Calculations on the reaction Ir(C2H4)2(Cp)* + O* → Ir(C2H4)2* + cyclo[CH(O)CHCHCHCH]* on Ir(100) with r2SCAN+rVV10//rev-vdW-DF2 (remark: the same calculation in rev-vdW-DF2 missed its lab check; the path may rise further; a lower minimum lies just before the saddle; only an estimate, as no saddle converged) yield an activation barrier from the separately adsorbed reactants of 0.27 eV.
Calculations on the reaction Rh(acac)(CO)2* + O* → Rh(CO)2* + CH3C(O)2CHC(CH3)O* on Rh(211) precovered with 7.9 O per nm² (1.78 nm² cell, acac: acetylacetonate) with RPBE//rev-vdW-DF2 (remark: the surface itself rearranges; the layer rearranges into a higher form than its reference, and a lower one may exist; the barrier may be too low, as DFT didn't follow the whole path; DFT didn't follow the whole path) yield an activation barrier from the separately adsorbed reactants of 2.13 eV.